Computed values

compound & space group & case & functional & remark & ²⁹Si isotropic hf coupling (A$_{xx}$ + A$_{yy}$ + A$_{zz}$)/3 [MHz] & ²⁹Si dipolar hyperfine coupling T (A∥ = a$_{iso}$ + 2T) [MHz] \\
\hline
diamond cubic silicon & - & Sn-C pair (Sn$_{Si}$–C$_{i}$), charge +1, spin 1/2, about Cs symmetry, nucleus: Si with 1 C at 1.83 Å, 3 Si at 2.33 to 2.65 Å and 1 Sn at 2.70 Å, 1.83 Å from the atom with the most spin & DD-PBE0 on HSE06 geometries & sensitive to the k-mesh; rough, as it's sensitive to the k-mesh; the isotropic part lacks core polarization & 29.6 & -0.42 \\
4H-silicon carbide & P6$_{3}$mc & P-N pair (P$_{Si}$–N$_{i}$), 4H polytype, charge +1, spin 1/2, on the quasi-cubic site of Si, about C1 symmetry, nucleus: Si with 1 N at 1.72 Å and 3 C at 1.84 to 1.91 Å, 2.53 Å from the atom with the most spin, mean of 2 alike & PBEsol on HSE06 geometries & the isotropic part lacks core polarization & -72.9 & -5.04 \\
β-silicon nitride & - & Au interstitial defect, charge 0, spin 1/2, about C3h symmetry, nucleus: Si with 4 N at 1.73 to 1.74 Å, 3.96 Å from the atom with the most spin, mean of 6 alike & DD-PBE0 on HSE06 geometries & the isotropic part lacks core polarization & 0.50 & -0.25 \\